{"compound": "amorphous In-Ga-Zn-O (In:Ga:Zn = 3:1:1)", "system": "In atom (bonded to 6 O; 3.51 Å from the defect) at an O vacancy (charge +2; the missing O was bonded to 2 In and 1 Ga; nearest metals Ga at 2.1 Å, In at 2.2 Å, In at 2.3 Å, In at 3.1 Å and Zn at 3.4 Å)", "method": "DFT (r2SCAN)", "remark": "such values missed their lab check, which had only other elements; a learned potential made the glass", "¹¹⁵In NQCC (C_Q) [MHz]": -293, "ηQ": 0.73}
{"compound": "unpassivated monoclinic HfO2(-111) surface", "system": "reaction MoCl5 → MoCl4* + Cl* (dissociative adsorption), surface supercell of 1.31 nm²", "method": "rev-vdW-DF2//r2SCAN+rVV10", "remark": "r2SCAN+rVV10 missed its lab check on barriers; the product has a lower form", "activation energy of the reverse reaction [eV]": 0.46}
{"compound": "SiHI2 adsorbed on Si-terminated C54-TiSi2(111) precovered with 1.7 C6H6 per nm²", "system": "1.82 nm² cell", "method": "r2SCAN+rVV10//rev-vdW-DF2", "remark": "the same calculation in rev-vdW-DF2 missed its lab check on clean surfaces", "formation energy w.r.t. HI(g) + SiH4(g) + H2(g) [eV]": -2.72}
{"compound": "amorphous In2O3", "system": "In atom (neighbours O at 2.05, 2.06, 2.19 and 2.45 Å; H at 1.83 Å; nearest metal In at 3.12 Å; 1.83 Å from the defect) at an O vacancy holding one H (charge +1; as H on metal; the missing O was bonded to 4 In; nearest metals In at 2.0 Å, In at 2.3 Å, In at 2.4 Å, In at 2.8 Å and In at 4.0 Å)", "method": "DFT (r2SCAN)", "remark": "not checked against measurements; a learned potential made the glass; without the cell's charged background, about 0.2 eV higher per unit of positive charge; with the core hole its sign may differ", "In 1s binding energy shift without final-state effects, relative to the In average in the defect-free film [eV]": 0.85, "In 1s binding energy shift in the initial-state approximation, relative to the same atom without the defect [eV]": 0.50}